According to DFT (PBE), orthorhombic HfGe₂TiO₈ (C222) has an ε_∞ (isotropic average) of 4.748.
According to DFT (PBE), monoclinic ordered Al₀.₇₅In₀.₂₅N (C2/m) has an ε_∞ (isotropic average) of 6.185 and a mean long-wavelength refractive index of 2.487.
At the DFT (PBEsol) level, Ti3ZrO8 (P-42m) shows an ε_∞ (isotropic average) of 7.289, a mean long-wavelength refractive index of 2.700 and an optical anisotropy Δn (n_e − n_o) of -0.326.
According to DFT (PBEsol), monoclinic Al₆As₃PSb₂ (C2) (remark: doubtful) has an ε_∞ (isotropic average) of 10.39 and a mean long-wavelength refractive index of 3.224.